Calculated properties

Mg2Ge2P3N [C2] / PBEsol (remark: doubtful) / mean electronic relative permittivity: 9.722 / long-wavelength refractive index (mean over directions): 3.118
tetragonal Rb₂Po [I4/mmm] / r²SCAN+D3(BJ)-ATM / mean electronic relative permittivity: 3.505 / long-wavelength refractive index (mean over directions): 1.872